Simulation summary

Crystal & Symmetry & Case & Theory & Result & measured \\
\hline
KYb3Si5 & Cmcm & spin-restricted & r2SCAN+rVV10 & ρ 5.82 g/cm3; E_coh per atom 4.06 eV per atom; density of states at the Fermi energy 0.591 per eV per atom & - \\
Pt3Be2Pb & P6/mmm & - & GGA-PBE & ρ 14.33 g/cm3; energy above the convex hull of competing phases 160 meV/atom; E_coh per atom 4.91 eV per atom; density of states at the Fermi energy 0.38 per eV per atom & - \\
lithium aluminum disulfide & P1 & spin-restricted & r2SCAN meta-GGA & ρ 2.06 g/cm3; E_coh per atom 4.21 eV per atom & - \\
BaTh2Au3Si3 & P-6m2 & - & GGA-PBE & ρ 9.81 g/cm3; energy above the convex hull of competing phases 26 meV/atom; E_coh per atom 4.88 eV per atom; density of states at the Fermi energy 0.52 per eV per atom & - \\
rubidium lead bromide & Pnma & - & r2SCAN+rVV10 & ρ 4.81 g/cm3; energy above the convex hull of competing phases 17 meV/atom; E_coh per atom 3.12 eV per atom & - \\
Ag4BrCl3 & Pm-3m & - & r2SCAN+rVV10 & ρ 5.96 g/cm3; energy above the convex hull of competing phases 5 meV/atom; E_coh per atom 2.87 eV per atom & - \\
Ra2Sc2O5 & Ima2 & - & r2SCAN meta-GGA & ρ 6.77 g/cm3; energy above the convex hull of competing phases 43 meV/atom; E_coh per atom 6.10 eV per atom & - \\
LaB4N5 & P21 & - & r2SCAN+rVV10 & ρ 3.84 g/cm3; energy above the convex hull of competing phases 56 meV/atom; E_coh per atom 6.78 eV per atom & - \\
CuTcO4 & I-4 & - & r2SCAN+rVV10 & ρ 4.16 g/cm3; energy above the convex hull of competing phases 68 meV/atom; E_coh per atom 4.93 eV per atom & - \\
La4CO4 & R-3m & - & r2SCAN meta-GGA & ρ 6.55 g/cm3; energy above the convex hull of competing phases 48 meV/atom; E_coh per atom 6.61 eV per atom & - \\
CsZn2AlS4 & Ima2 & - & r2SCAN+rVV10 & ρ 3.13 g/cm3; energy above the convex hull of competing phases 83 meV/atom; E_coh per atom 3.71 eV per atom & - \\
TiNbPd8 & P-4m2 & spin-restricted & r2SCAN meta-GGA & ρ 10.96 g/cm3; E_coh per atom 4.87 eV per atom; density of states at the Fermi energy 0.489 per eV per atom & - \\
zinc-blende InAs & F-43m & - & r2SCAN+rVV10 & ρ 5.60 g/cm3; energy above the convex hull of competing phases -274 meV/atom; E_coh per atom 3.21 eV per atom & density 5.667 g/cm³ (zincblende), cohesive energy 3.1 eV per atom (298 K) \\
TiNbMoB6 & R3m & - & r2SCAN meta-GGA & ρ 6.08 g/cm3; energy above the convex hull of competing phases 34 meV/atom; E_coh per atom 6.72 eV per atom; density of states at the Fermi energy 0.22 per eV per atom & - \\
ThPoO4 & P4/mmm & - & r2SCAN meta-GGA & ρ 9.91 g/cm3; energy above the convex hull of competing phases 64 meV/atom; E_coh per atom 5.80 eV per atom & - \\
ThTe2I2 & C2/m & - & r2SCAN+rVV10 & ρ 6.14 g/cm3; energy above the convex hull of competing phases -10 meV/atom; E_coh per atom 4.02 eV per atom & - \\
TmRhSb & Pnma & - & GGA-PBEsol & ρ 10.87 g/cm3; density of states at the Fermi energy 0.46 per eV per atom & - \\
Hf5Sn3H8 & P4/mmm & - & r2SCAN meta-GGA & ρ 10.06 g/cm3; energy above the convex hull of competing phases 35 meV/atom; E_coh per atom 4.18 eV per atom; density of states at the Fermi energy 0.20 per eV per atom & - \\
WMoSi3 & P4/nmm & - & r2SCAN meta-GGA & ρ 8.89 g/cm3; energy above the convex hull of competing phases 4 meV/atom; E_coh per atom 5.89 eV per atom; density of states at the Fermi energy 0.13 per eV per atom & - \\
RbKGeF6 & F-43m & - & r2SCAN meta-GGA & ρ 3.54 g/cm3; energy above the convex hull of competing phases 10 meV/atom; E_coh per atom 4.19 eV per atom & - \\
thorium nitride fluoride & P4/nmm & - & r2SCAN+D4 & ρ 9.07 g/cm3 & - \\
Ba2Ir2BBr2 & I4/mmm & - & r2SCAN+rVV10 & ρ 7.88 g/cm3; energy above the convex hull of competing phases 181 meV/atom; E_coh per atom 5.32 eV per atom; density of states at the Fermi energy 0.45 per eV per atom & - \\
Er2Rh2ZnGa3 & Cm & - & r2SCAN meta-GGA & ρ 9.61 g/cm3; density of states at the Fermi energy 0.525 per eV per atom & - \\
CeRh & Pm-3m & - & GGA-PBE & ρ 9.50 g/cm3; energy above the convex hull of competing phases 114 meV/atom; E_coh per atom 5.68 eV per atom; density of states at the Fermi energy 2.75 per eV per atom & - \\
TiZn & P4/mmm & - & r2SCAN meta-GGA & ρ 6.11 g/cm3; E_coh per atom 3.33 eV per atom; density of states at the Fermi energy 0.497 per eV per atom & - \\
TmNi4In & F-43m & - & r2SCAN meta-GGA & ρ 10.34 g/cm3; energy above the convex hull of competing phases -42 meV/atom; density of states at the Fermi energy 0.75 per eV per atom & - \\
KAgPtCl6 & R3 & - & r2SCAN+rVV10 & ρ 4.34 g/cm3; E_coh per atom 3.09 eV per atom & - \\
lead chromate & I41/a & - & r2SCAN+rVV10 & ρ 6.52 g/cm3; energy above the convex hull of competing phases -94 meV/atom; E_coh per atom 4.83 eV per atom & PbCrO4 (P21/c): cohesive energy 2519.2 kJ/mol (298.15 K, atomisation enthalpy at 298 K); PbCrO4 (crocoite, P21/c): density 6.12 g/cm³ \\
Ga2Ti2V2N3 & P-3m1 & - & r2SCAN meta-GGA & ρ 6.21 g/cm3; energy above the convex hull of competing phases 37 meV/atom; E_coh per atom 5.53 eV per atom; density of states at the Fermi energy 0.22 per eV per atom & - \\
Pa3Si & Pm-3m & - & GGA-PBE & ρ 13.56 g/cm3; E_coh per atom 6.66 eV per atom; density of states at the Fermi energy 2.32 per eV per atom & - \\
LiCuMgCl4 & Imma & - & r2SCAN+rVV10 & ρ 2.92 g/cm3; energy above the convex hull of competing phases 15 meV/atom; E_coh per atom 3.56 eV per atom & - \\
LaPd2Zn2 & I4/mmm & - & r2SCAN meta-GGA & ρ 8.24 g/cm3; energy above the convex hull of competing phases 33 meV/atom; E_coh per atom 3.68 eV per atom; density of states at the Fermi energy 0.46 per eV per atom & - \\